DFT results

SevenNet-0 (machine-learned potential) gives HfO8Ti2Zr [P2] an energy relative to the composition-weighted average of HfTiO4 and ZrTiO4 in their P2/c forms of 0.020 meV atom⁻¹.